compound; space group; functional; result
SrPtP2O7; Imma; r2SCAN + SOC; "valence spin splitting 0.00 meV; valence spin splitting coefficient α 0.00 eV Å; conduction spin splitting 0.00 meV; conduction spin splitting coefficient α 0.00 eV Å"
W3Te2Se4; P-6m2; r2SCAN + SOC; "valence spin splitting 400 meV; conduction spin splitting 27 meV"